Simulation summary

- ScGe [Cmcm]: LDA (remark: doubtful: it includes the strain energy of another functional's geometry) E_f -0.95 eV per atom